PBEsol predicts that the LaPd2Cd3 (11-21) surface (space group No. 191) has a work function of 3.7 eV.
Boltzmann equation in PET-MAD, on a structure that the potential relaxed and DFT didn't predicts that K2HgZn2SiTe6 (space group C2/c) (temperature: 300) has a coherence fraction κ_C/κ_L at 300 K (MLIP, BTE) of 47.00 %, a MLIP-BTE ratio of four-phonon to total scattering for heat-conducting modes at T = 300 K of 20.5 %, a phonon mean free path at 50% cumulative lattice thermal conductivity at 300 K (BTE, machine-learning potential) of 17.1 nm, an a-axis lattice thermal conductivity at 300 K (BTE, machine-learned potential) of 0.35 W/m·K, a bb component of the lattice thermal conductivity tensor at 300 K (BTE with MLIP force constants) of 0.35 W/m·K and a lattice thermal conductivity κ_L in the c direction at 300 K from the phonon BTE with a machine learning interatomic potential of 0.21 W/m·K.
r²SCAN predicts that Sn2GeTe3 (space group P31) has a formation energy from the elements of -0.2 eV atom⁻¹.
HSE06, on the structure from r2SCAN+U, of the electrons alone, at long wavelengths predicts that FeAlF5 (space group No. 71) has a birefringence of 0.007 and a real part of the refractive index of 1.437.
r²SCAN gives Fe5Co2Sn (space group No. 166) a magnetization M of 2.0 μB per atom.
HSE06 gives Ba5Nb2O9 (space group No. 139) a magnetization M of 0.0 μB per atom.
Boltzmann equation in r2SCAN predicts that CsLuW2O8 (space group No. 164) (temperature: 300) has a r2SCAN Boltzmann-equation mean phonon linewidth relative to frequency at 300 K of 34.30 %.
HSE06 predicts that ZnSi7P2 (space group No. 119) has a min[E_CB2(k) − E_CB1(k)] for k near the CBM (HSE06, up to 5 eV) of 0.11 eV.